Simulation summary

Formula & Method & Remark & ΔE_rxn (species adsorbed separately) [eV] \\
\hline
dissociation step *CHCHCCO → *CHCHC + *CO on the (10-15) facet of Ru & optB88-vdW//rev-vdW-DF2 & not checked against measurements & -1.05 \\
CH2CO* → CH2C* + O* on Mo(111) & rev-vdW-DF2 & not checked against measurements & -1.15 \\